DFT results

r2SCAN+SOC predicts that the Laᵢ⁰ defect in orthorhombic La₂Te₅ (space group Cmcm, no. 63) (28-atom simulation cell) (remark: doubtful: the cell, or its vacuum, may be too small for this result) has a density of states within about 0.4 eV of the Fermi energy of 0.262 states/eV per atom.
DFT-LDA predicts that the Ga_Si defect in trigonal Co₂AlSi₂ (space group P3̄m1, no. 164) (on 1 of 18 sublattice sites) has a density of states within about 0.4 eV of the Fermi energy of 0.369 states/eV per atom.
GGA-PBEsol gives cubic VCrIrSi (space group F4̄3m, no. 216) a density of states within about 0.4 eV of the Fermi energy of 0.538 states/eV per atom, a G_VRH of 91.25 GPa, an E_Hill of 246.7 GPa, an elastic constant C11 of 419.4 GPa, an elastic constant C12 of 205.7 GPa and an elastic constant C44 of 82.09 GPa.
GGA-PBEsol predicts that the Zn_Co defect in B2 cobalt aluminide (on 1 of 16 sublattice sites) has a density of states within about 0.4 eV of the Fermi energy of 0.518 states/eV per atom.
vdW-DF-cx gives tetragonal MgNbPt₂ (space group P4/mmm, no. 123) a density of states within about 0.4 eV of the Fermi energy of 0.429 states/eV per atom.
r2SCAN+SOC predicts that V substituting for Nb in Nb3In (space group Pm-3n) (1 in 24) has a density of states within about 0.4 eV of the Fermi energy of 1.258 states/eV per atom.
HSE predicts that the B_Ni⁰ defect in rhombohedral Mg₂Ni₃B (space group R3̄m, no. 166) (24-atom simulation cell) has a density of states within about 0.4 eV of the Fermi energy of 0.266 states/eV per atom.
HISS gives the Pd_Ag⁰ defect (next to 4 Ag and 8 Pd) in monoclinic Pd₆Ag₅Sn (space group P2/m, no. 10) (24-atom simulation cell) a density of states within about 0.4 eV of the Fermi energy of 0.215 states/eV per atom.
r2SCAN+SOC gives Sc3Zn8Al (space group R3m) a density of states within about 0.4 eV of the Fermi energy of 0.598 states/eV per atom.
HSE predicts that the Inᵢ⁰ defect in hexagonal Zr₄InN₃ (space group P6₃/mmc, no. 194) (48-atom simulation cell) has a density of states within about 0.4 eV of the Fermi energy of 0.263 states/eV per atom.
r²SCAN predicts that the Mo_Ti defect in NiAs-type titanium monoselenide (space group P6₃/mmc, no. 194) (on 1 of 18 sublattice sites) has a density of states within about 0.4 eV of the Fermi energy of 0.692 states/eV per atom.
HSE predicts that tetragonal MgY₂In₉ (space group P4/mmm, no. 123) has a density of states within about 0.4 eV of the Fermi energy of 0.391 states/eV per atom.
HISS gives the Bᵢ⁰ defect in orthorhombic Ag₆Cu₅Al (space group Amm2, no. 38) (36-atom simulation cell) a density of states within about 0.4 eV of the Fermi energy of 0.230 states/eV per atom.
rMS-RPBEl predicts that tetragonal LaSc₂Ga₂ (space group I4/mmm, no. 139) has a density of states within about 0.4 eV of the Fermi energy of 0.938 states/eV per atom.
GGA-PBEsol predicts that SrNi2Si (space group Pmmn) has a density of states within about 0.4 eV of the Fermi energy of 0.481 states/eV per atom.
r²SCAN gives the I_Te defect in orthorhombic Y₃SnTe₂ (space group Immm, no. 71) (with 10% iodine) a density of states within about 0.4 eV of the Fermi energy of 0.368 states/eV per atom.